{"formula": "gaseous Ga(OMe)2", "case": "name: dimethoxogallium", "xc": "ωB97X-D3(BJ)", "Hirshfeld charge on Ga [e]": 0.48, "charge on each OCH3 ligand (Hirshfeld) [e]": -0.24, "Hirshfeld spin population on the Ga atom": 0.69, "Hirshfeld spin population on each methoxy ligand": 0.15}
{"formula": "monoclinic HfO2(001) hydroxylated to 7.6 bridged OH groups/nm²", "case": "Cl atom (in Cl4Ta; bonded to Ta, and to Hf of the surface) of the adsorbed product of the step O-H* + TaCl5 → O-TaCl4* + HCl, areal coverage of 0.95 per square nanometer", "xc": "r²SCAN on r²SCAN+rVV10 geometries", "remark": "the product may have lower forms", "Cl Bader charge (ground state) [e]": -0.63, "atoms-in-molecules (AIM) charge on Cl with the core vacancy present and its charge counted [e]": 0.03, "gain in QTAIM electron population of the adsorbate due to the core hole (exaggerates the charge transfer)": 0.20}
{"formula": "clean Si(001)-2×1, with its top layer of Ge", "case": "reaction P (adatom) + Ge (top layer) → P (top layer) + Ge (adatom) (incorporation of an adatom), 2.36 nm² cell", "xc": "rev-vdW-DF2//r²SCAN+rVV10", "remark": "not checked against measurements", "incorporation energy (negative if favourable) [eV]": -0.57}
{"formula": "free-standing wurtzite (P6_3mc) GaN(0001) slab with 6 cation layers", "case": "pristine surface", "xc": "r²SCAN+rVV10", "remark": "not checked against measurements", "projection of the mid-slab polar displacement onto its bulk direction, normalized by the bulk magnitude [%]": 90, "in-plane polar displacement of cations relative to anions at the film centre (magnitude) [Å]": 0.000, "mid-slab polar offset of cations from anions in the direction of the positive surface [Å]": 0.574}
{"formula": "Ti2CN", "sg": "I41/amd, tetragonal", "case": "carbon-site aluminum (AlC), ordered phase of the alloy", "xc": "PBEsol on r²SCAN geometries", "remark": "not checked against measurements", "E_sol(Al), μ_Al = E_bulk(Al), μ_C = E(diamond) [eV]": 6.02}
{"formula": "gas-phase ion-pair formation e⁻ + GaF3(py) → GaF2(py)⁺ + F⁻ + e⁻", "case": "py: pyridine", "xc": "ωB97M-V//ωB97X-D3(BJ)", "remark": "not checked against measurements", "thermochemical threshold E_th(0 K) [eV]": 8.68}
{"formula": "Si-doped layered hexagonal GaN with charge-compensating cation vacancies (Si on 12.5%, vacancies on 4.17% of cation sites), layers held flat", "case": "cell and ions relaxed to zero stress, single Ga40Si6N48 SQS cell", "xc": "r²SCAN+rVV10", "Q_Bader(Ga), mean [e]": 1.71, "Q_Bader(Si), mean [e]": 3.14, "Q_Bader(N), mean [e]": -1.81}
{"formula": "the gas-phase dissociative electron attachment e⁻ + PMe2(NHtBu) → PMe(NHtBu)⁻ + CH3", "xc": "r²SCAN-D4//ωB97X-D3(BJ)", "remark": "not checked against measurements", "thermochemical threshold E_th(0 K) [eV]": 2.28}
{"formula": "a-In–Ga–Zn–O with cation ratio In:Ga:Zn = 2:1:1", "case": "Zn atom (bonded to 4 O; 2.68 Å from the defect) at an O vacancy (charge +2; the missing O was bonded to 1 In, 1 Ga and 2 Zn; nearest metals Zn at 1.9 Å, Ga at 2.0 Å, In at 2.0 Å, Zn at 2.7 Å and Zn at 3.7 Å)", "xc": "r2SCAN meta-GGA", "remark": "not checked against measurements; a learned potential made the glass; includes a lasting rearrangement of the glass; without the cell's charged background, about 0.2 eV higher per unit of positive charge; with the core hole its sign may differ", "initial-state Zn 1s binding energy relative to the average for zinc in the defect-free film [eV]": 0.39, "Zn 1s binding energy shift in the initial-state approximation, relative to the same atom without the defect [eV]": 0.28}
{"formula": "decomposition of C2H5* to C2H4* and H* on the Sc/Si-terminated (010) surface of ScSi indexed with c < a < b", "xc": "r²SCAN+rVV10//rev-vdW-DF2", "remark": "not checked against measurements", "ΔE_r (each adsorbed species calculated separately) [eV]": 0.45}
{"formula": "CH* on Ni-terminated δ-Ni2Si(100) (b < a < c)", "case": "1.05 nm² surface supercell", "xc": "rev-vdW-DF2", "remark": "not checked against measurements", "E_f per adsorbate at 1.0 nm⁻² (average, referenced to CH4(g) and H2(g)) [eV]": 1.55, "E_f per adsorbate at 3.8 nm⁻² (average, referenced to CH4(g) and H2(g)) [eV]": 1.74, "E_f per adsorbate at 5.7 nm⁻² (average, referenced to CH4(g) and H2(g)) [eV]": 1.85, "E_f per adsorbate at 7.6 nm⁻² (average, referenced to CH4(g) and H2(g)) [eV]": 1.93}
{"formula": "bare Cu(111) surface", "case": "tetrakis(dimethylamido)hafnium adsorbed on a full inhibitor layer of 1-octanethiol (bound by OctSH → C8H17S* + ½ H2; 6.1 per nm²), 1.48 nm² surface unit cell", "xc": "optB88-vdW//r²SCAN+rVV10", "remark": "not checked against measurements", "ΔE_ads for the molecularly adsorbed state (negative = stable) [eV]": -0.72}